Task: estimate the LDA result for Sn2Ge5Si (P3m1) (+2.25% uniaxial strain along [0001]).
Answer: total energy per atom referenced to zero strain 5.006 meV/atom and stress along the uniaxial loading direction (positive for tension) 2.906 GPa

Task: estimate the GGA-PBE result for MoWGe$_{2}$Si$_{2}$ (Amm2) ((001) biaxial strain, ε$_{∥}$ = +3%, ε$_{⊥}$ = 0).
Answer: total energy per atom referenced to zero strain 34.70 meV/atom and mean in-plane stress σ$_{∥}$ (positive = tensile) 11.89 GPa